CH$_4$ adsorbed on the Ir (211) facet by optB88-vdW//rev-vdW-DF2 (remark: the same calculation in rev-vdW-DF2 missed its lab check on binding energies) => ΔG$_{ads}$ (harmonic approximation, 200 °C, 10 Pa) 0.68 eV, ΔG$_{ads}$ (harmonic approximation, 300 °C, 10 Pa) 0.86 eV, ΔG$_{ads}$ (harmonic approximation, 400 °C, 10 Pa) 1.04 eV